DFT results

(331)-oriented half-Heusler MgCuBi surface [No. 216] / r2SCAN meta-GGA / specific surface energy: 0.75 J/m^2
Cd$_8$Zn$_3$RuTe$_{12}$ [No. 1] / r2SCAN meta-GGA / ρ: 5.77 g/cc / energy relative to competing phases: 103 meV per atom / cohesive energy (E$_{coh}$): 2.38 eV per atom
LuInO3 [Ibca] / HSE06 hybrid DFT / ΔH$_f$: -2.63 eV per atom
zinc-blende gallium phosphide / r2SCAN meta-GGA / shear elastic modulus: 58 GPa / modulus of elasticity in tension: 142 GPa; vs experiment: shear modulus = 56 GPa (polycrystal, 298 K), Young's modulus = 142.9 GPa (zincblende, isotropic polycrystal average)
(110)-oriented Sc$_2$OsZn surface [No. 225] / r2SCAN meta-GGA / electron work function: 3.82 eV
(331)-oriented Li$_2$RhIn surface [No. 216] / r2SCAN meta-GGA / specific surface energy: 1.03 J/m^2
Sc4Te2Se [R-3m] / r2SCAN meta-GGA (remark: the magnetic order is undecided) / largest atomic magnetic moment: 0.31 μB / net magnetization: 0.08 T / magnitude of the spin polarization at the Fermi level: 34 % / min(E$_{non}$-FM) − E$_{FM}$: 1 meV per magnetic atom
(001)-oriented Lu$_2$HgO$_4$ surface [No. 12] / r2SCAN meta-GGA / semilocal ionization energy: 6.57 eV / EA (semi-local DFT): 4.09 eV
(107)-oriented Y$_3$Pt$_4$Si$_4$ surface [No. 71] / r2SCAN meta-GGA / electron work function: 4.07 eV
Sc$_2$GaTe [No. 63], neutral Te vacancy / r2SCAN meta-GGA / vacancy-induced Δμ$_{tot}$: 0.00 μB
(102)-oriented LiCaBi surface [No. 62] / r2SCAN meta-GGA / specific surface energy: 0.65 J/m^2
Ag$_2$SnTeSe$_2$ [No. 36] / HSE06 with spin-orbit coupling where it matters, at 300 K / HSE06 density-of-states hole mass m$_{dh}$: 0.62 m₀